Calculated properties

Compound & Case & Method & Clamped-ion e33 [C/m2] & ion-relaxation contribution to e33 [C/m2] & Frozen-ion elastic constant C33 [GPa] \\
\hline
polar o-Hf$_{0.5}$Zr$_{0.5}$O$_{2}$ co-doped on the cation sublattice with Ca (6.25%) and Nb (12.5%) & unstressed, one Hf$_{13}$Zr$_{13}$Nb$_{4}$Ca$_{2}$O$_{64}$ special quasi-random structure, single-domain, long axis labelled 1, positive 3 along the polarization relative to the fluorite parent phase & r2SCAN+rVV10 & 0.63 & -2.33 & 431 \\
polar Pca2₁ HfO$_{2}$ with anion-site N at 6.25% and charge-compensating O vacancies at 3.12% of the O sites & zero stress, Hf$_{32}$O$_{58}$N$_{4}$ supercell, single domain, axis 1 ∥ long axis, axis 3 ∥ P (fluorite reference) & r2SCAN+rVV10 & 0.54 & -0.95 & 468 \\
wurtzite Al0.83Sc0.17N with La on 8.33% of the cation sites & stress-free, one quasi-random Al36Sc8La4N48 cell, single domain & r2SCAN+rVV10 & -0.57 & 2.62 & 381 \\
wurtzite AlN co-doped with Mg (8.33% of cation sites) and Ti (8.33% of cation sites) & (0001) film, biaxial strain ε = 0%, one Al$_{40}$Mg$_{4}$Ti$_{4}$N$_{48}$ quasirandom cell, no domain walls & r2SCAN+rVV10 & -0.48 & 2.31 & 434 \\